Simulation summary

formula & system & method & pre-reaction HOMO level of the slab relative to E$_{vac}$ [eV] & E$_{LUMO}$ of the slab vs. vacuum (before the step) [eV] & vacuum-referenced highest occupied level of the reacted slab once any volatile product has desorbed [eV] & E$_{LUMO}$ of the reacted slab vs. vacuum (any gas-phase product removed) [eV] \\
\hline
α-cristobalite SiO$_2$(101) with a single-silanol surface concentration of 4.9 × 10¹⁴ cm⁻² & reaction O-H* + Si(OMe)4 + MeNH2 → O-Si(OMe)3* + MeOH + MeNH2 (first ligand exchange), simulation box cross-sectional area: 1.63 nm2 & r2SCAN+rVV10 & -8.31 & -1.60 & -7.27 & -0.93 \\